rVV10 gives the point defect O$_{i}$ (q = 0) in trigonal Hf$_2$Pt$_2$S$_3$Se$_5$ (P3m1) (48-atom cell, from the pure elements) a formation energy of -1.6 eV.

DFT-HSE06 gives rhombohedral Al$_5$B$_2$N$_7$ (R3m) a calculated widest gap near the Fermi level of 3.828 eV and a calculated gap between filled and empty levels of 3.828 eV.

DFT-HSE06 gives the (100) surface plane of monoclinic Pd$_2$SeS$_3$ (P2$_1$) (17.3 Å film) a calculated band gap of 1.5 eV.

DFT-r2SCAN gives tetragonal Sr$_3$Ir$_4$Ga$_4$ (I$\bar{4}$2m) a density of states within about 0.4 eV of the Fermi level of 0.528 states/eV per atom.

DFT-r2SCAN gives the (311) surface of Fe3Ge (Pm-3m) (5.4 Å film) a work function of 4.3 eV.

DFT-r2SCAN gives monoclinic V$_2$IrTe$_6$ (C2/m) a lattice constant a of 19.74 Å, a lattice constant b of 4.030 Å, a lattice constant c of 5.643 Å, a density of 7.841 g/cm³, a mean distance to the nearest neighbour of 2.690 Å and a β of the conventional cell of 90.39 °.

DFT-r2SCAN predicts that the (100) surface of Fe2NiGa (I4/mmm) (6.9 Å film) has a density of states within about 0.2 eV of the Fermi level of 0.754 states/eV per atom, a spin polarisation near the Fermi level of -54.36 % and a largest spin moment on one atom of 2.954 μB.

DFT-PBEsol predicts that Pt substituting for Ni in TiCoNiCu (Pmmm) (1 in 8) has a substitution energy of -0.6 eV.